We ran optB88-vdW on Cd2Al2Te5 in #164 (remark: doubtful: it includes the strain energy of another functional's geometry) and found that its heat of formation is -0.38 eV per atom.
We ran PET-OMat-S (machine-learned potential) on Ti5Cu3Al2 in P3m1 and found that its heat of formation is -0.05 eV per atom.
When MoPd4 in #139 is calculated with PET-MAD-S 1.6 (machine-learned potential), the heat of formation is -0.06 eV per atom.
We ran PBEsol on Ta2Pt3 in #71 and found that its heat of formation is -0.71 eV per atom.
We ran r2SCAN on V2Mn2FeAl in Cmcm (remark: doubtful: it includes the strain energy of another functional's geometry) and found that its heat of formation is 0.00 eV per atom.
We ran LDA on Nb5MnPt4 in #123 (remark: doubtful: it includes the strain energy of another functional's geometry) and found that its heat of formation is -0.49 eV per atom.
We ran BLYP on Lu4AlSiNO8 in #14 (remark: doubtful: it includes the strain energy of another functional's geometry) and found that its heat of formation is -3.40 eV per atom.
We ran r2SCAN on NaAgBaCoV2O8 in #156 and found that its heat of formation is -2.29 eV per atom.
When BaCdMnZn2As2O2 in #107 is calculated with PBEsol, the heat of formation is -0.92 eV per atom.
We ran MACE-MPA-0 (machine-learned potential) on Rb3OsO4 in #139 and found that its heat of formation is -1.48 eV per atom.
We ran SevenNet-l3i5 (machine-learned potential) on Ca2GeSe4 in #65 and found that its heat of formation is -1.16 eV per atom.
When NbIr2Al3 in #123 is calculated with rMS-RPBEl, the heat of formation is -0.77 eV per atom.